Computed values

Q: What does DFT (r2SCAN) give for F substituting for O (site 1 of 2) in NbO8Rb3 (I-42m) (1 in every 16 substituted)?
A: The mean distance from the doped site to its nearest neighbour is 2.082 Å and the change in volume per atom is 4.930 %.

Task: estimate the DFT (PBEsol) result for Zn substituting for B (site 4 of 6) in B2NP (Cm) (16.7% Zn substitution).
Answer: mean distance from the doped site to its nearest neighbour 2.437 Å and change in volume per atom 49.34 %

Task: estimate the DFT (PBE) result for Bi substituting for V in V2H (C2/m) (1 in 24).
Answer: mean distance from the doped site to its nearest neighbour 2.759 Å and change in volume per atom 4.748 %

Q: What does DFT (PBEsol) give for Se substituting for F in FH4P (P63mc) (1 in every 6 substituted)?
A: The mean distance from the doped site to its nearest neighbour is 1.518 Å and the change in volume per atom is 7.721 %.

Task: estimate the DFT (PBEsol) result for P substituting for O (next to 1 Si) in hafnium orthosilicate (P-6m2) (1 in every 24 substituted).
Answer: mean distance from the doped site to its nearest neighbour 2.219 Å and change in volume per atom -3.300 %

Task: estimate the DFT (PBE) result for P substituting for O (4-fold site) in HInO2 (Pmn21) (1 in every 16 substituted) (remark: doubtful).
Answer: mean distance from the doped site to its nearest neighbour 1.953 Å

Task: estimate the DFT (r2SCAN) result for P substituting for O in BBe2F2KO3 (R32) (1 in every 12 substituted).
Answer: mean distance from the doped site to its nearest neighbour 1.862 Å and change in volume per atom 9.227 %

Task: estimate the DFT (r2SCAN) result for F substituting for O (site 5 of 5) in Al2GeO7Si (Cm) (14.3% F substitution).
Answer: mean distance from the doped site to its nearest neighbour 1.601 Å and change in volume per atom 29.08 %